gas-phase reaction of Pt(CH₃)₂ with HF giving the oxidative-addition product PtH(CH₃)₂F | transition-state theory with Eckart tunneling on CCSD(T)//ωB97X-D3(BJ) (remark: the same calculation in ωB97M-V missed its lab check on rates; may be far slower at low pressure; its basis overbinds saddles with such heavy atoms, so the barrier is probably too low) | log10 of the rate constant in cm³ molecule⁻¹ s⁻¹ (100 °C, high-pressure limit) -20.6 | log10 of the rate constant in cm³ molecule⁻¹ s⁻¹ (200 °C, high-pressure limit) -18.9 | log10 of the rate constant in cm³ molecule⁻¹ s⁻¹ (300 °C, high-pressure limit) -17.8 | log10 of the rate constant in cm³ molecule⁻¹ s⁻¹ (400 °C, high-pressure limit) -17.0
bare tetragonal SrTiO3(001), TiO2-ended, recoil ejection of O from the surface, kick along the outward normal to the O atom, which has 2 O-Sr and 2 O-Ti bonds to the surface and is outermost, 1.21 nm² cell at 0 K, one trajectory after a recoil of 10.23 eV | r2SCAN molecular dynamics | gain in potential energy (at 4.9 fs) 0.63 eV | gain in potential energy (at 10.1 fs) 2.36 eV | gain in potential energy (at 15.01 fs) 4.15 eV | gain in potential energy (at 22.09 fs) 5.68 eV | gain in potential energy (at 30.63 fs) 6.53 eV | gain in potential energy (at 41.09 fs) 7.26 eV